Calculated properties

We ran HSE06-D3(BJ)//r2SCAN+rVV10 on a neutral Bi atom on Ge's site in H-covered Ge(001)-2×1 (1.28 nm² cell) (remark: r2SCAN+rVV10 missed its lab check) and found that its energy of the atom in the third layer between the dimer rows relative to the ninth layer is -0.29 eV, its E_seg, 9th → 3rd layer, under a dimer row (negative if favorable) is 0.03 eV, its fourth-layer segregation energy between the dimer rows, referenced to the ninth layer, negative if favourable is -0.20 eV, its E_seg, 9th → 4th layer, under a dimer row (negative if favorable) is 0.10 eV, its E_seg(9→6), negative = favourable is -0.02 eV and its E_seg(L9→L1), that site's H going to ½ H₂(g), negative if favourable is -1.71 eV.